Simulation summary

## amorphous Ti35Si22N43
DFT (r2SCAN) results
remark: not checked against measurements; a learned potential made the glass
mean number of N neighbors of a Si atom (within 2.2 Å): 2.0